H₂HfS (space group R3m, rhombohedral) / r2SCAN+rVV10 / r2SCAN Boltzmann-transport lattice thermal conductivity κl along the best-conducting direction at 300 K: 35.44 W/(m·K)
Au₃In₄Sr₂ (space group P6̄2m, hexagonal) / r²SCAN / compression modulus: 62 GPa
CuInVO5 (space group P21/c) / r2SCAN+U / mass density: 5.17 g/cc / E_compound − E_competing phases: 1 meV atom⁻¹
stannite-type Cu₂GeHgTe₄ / r²SCAN (remark: without scattering by electrons) / aa component of the lattice thermal conductivity tensor at 300 K (BTE with r2SCAN force constants): 2.75 W/(m·K) / lattice thermal cond. κ_latt ∥ b (T = 300 K, r2SCAN, Boltzmann eq.): 2.75 W/(m·K) / c-axis κ_lat at 300 K from first-principles Boltzmann transport (r²SCAN): 2.21 W/(m·K) / isotopically pure average lattice thermal conductivity at 300 K (r2SCAN, BTE): 2.59 W/(m·K) / r2SCAN Boltzmann-transport lattice thermal conductivity κl along the best-conducting direction at 300 K: 2.75 W/(m·K)
MgO₃V (space group Cmcm, orthorhombic) / HSE (remark: without scattering by spins) / lattice thermal conductivity along the a axis at 300 K from the Boltzmann transport equation with HSE06: 16.09 W/(m·K) / κ_lat along the b axis at 300 K from the phonon Boltzmann equation in HSE06: 12.79 W/(m·K) / lattice thermal cond. κ_latt ∥ c (T = 300 K, HSE06, Boltzmann eq.): 16.76 W/(m·K) / κL,avg (300 K, isotopically pure, BTE, HSE06): 15.31 W/(m·K) / highest principal lattice thermal conductivity at 300 K from the Peierls–Boltzmann equation with the HSE06 hybrid functional: 16.76 W/(m·K)
InAlN2 (space group Pmc21) / HSE / computed Eg (direct): 2.56 eV / bandgap calculated with spin–orbit coupling (SOC): 2.56 eV / mass density: 5.56 g/cc / E_compound − E_competing phases: 78 meV atom⁻¹; vs measured: Al0.5In0.5N (alloy, wurtzite, P63mc): optical gap 2.56 eV (film, sputtered on sapphire, degenerate n-type 10^20-10^21 cm-3, Burstein-Moss shifted)
In₃Nb₁₃(211) slab (space group Fm3̄, cubic) / r²SCAN / electron work function: 3.98 eV
AsIn₃S₂ (space group Pmn2₁, orthorhombic), element: S / BSE on r2SCAN / E_CBM − E_peak for the first S K-edge XANES peak (BSE): -0.4 eV / linear dichroism at the S 1s absorption edge: 0.12 Mb